Computed values

[r²SCAN] WB2/In2AsP(001): interfacial energy = 1.58 J/m2